Computed values

TiTaC2 (P4/mmm), dilute oxygen dopant on a carbon site
functional: DFT (r2SCAN)
remark: with a chemical potential of -0.82 eV for the replaced atom
enthalpy of solution from the pure element: -4.34 eV

InGaGeF6 (P3m1)
functional: r2SCAN+rVV10
exfoliation energy: 12.7 meV/Å²
E_exfol/atom: 38 meV/atom
exfoliation energy of the unrelaxed monolayer: 18.4 meV/Å²
vacuum level difference between the two sides of the monolayer: 1.20 eV

orthorhombic Sb2Se3 (Pnma), (101) surface, ending in Se over Se
functional: r2SCAN+rVV10
surface formation energy: 0.27 J m⁻²

double perovskite Ca2MgWO6, tungsten vacancy defect
functional: DD-RSH-CAM
remark: further charges may be stable
transition level (2-/4-) above E_v: 4.25 eV
transition level (2-/4-) below E_c: 1.90 eV
transition level (4-/5-) above E_v: 4.61 eV
transition level (4-/5-) below E_c: 1.54 eV
transition level (5-/6-) above E_v: 4.67 eV
transition level (5-/6-) below E_c: 1.49 eV